DFT results

## isolated slab with 5 metal-atom layers built from bulk P42/nmc Hf$_{0.5}$Zr$_{0.5}$O$_{2}$ in the (101) orientation, indexed on a 3.6 × 3.6 × 5.2 Å cell, Hf and Zr in alternate planes, with 3 H2O taken up on each face per 45 Å² cell
PBEsol on r2SCAN+rVV10 geometries results
remark: not checked against measurements; it may have no barrier to the lower form; sensitive to the arrangement of H; only metastable
magnitude of the difference between its faces' vacuum levels: 0.06 eV